We ran r²SCAN with semicore states on an O atom (bonded to 4 In at 2.08 to 2.59 Å) in amorphous indium zinc oxide with an atomic In:Zn ratio of 5:1 (non-defective cell, melt-quench realization 5) (remark: such values missed their lab check; a learned potential made the glass) and found that its ¹⁷O quadrupolar coupling constant C_Q is 1.85 MHz.
When an O atom (bonded to 1 Ga and 2 Zn at 1.82 to 1.92 Å) in amorphous gallium zinc oxide with an atomic Ga:Zn ratio of 1:1 (non-defective cell, melt-quench realization 4) is calculated with r²SCAN with semicore states (remark: such values missed their lab check; a learned potential made the glass), the ¹⁷O quadrupolar coupling constant C_Q is 5.01 MHz.